First-principles data

r²SCAN run on low-density amorphous InGaZnO4 (5.24 g/cm³), O atom (bonded to 1 Ga and 2 Zn; to 1 In, 1 Ga and 2 Zn without the defect; 2.40 Å from the defect) at an O vacancy (charge +2; the missing O was bonded to 2 Ga and 1 Zn; nearest metals Ga at 2.2 Å, Zn at 2.3 Å, Ga at 2.6 Å, Zn at 3.0 Å and Ga at 3.3 Å) (remark: such values missed their lab check; a learned potential made the glass; the structure isn't a minimum in HSE06; includes a lasting rearrangement of the glass) finished: oxygen-17 quadrupolar coupling C_Q = 5.57 MHz, quadrupolar asymmetry = 0.45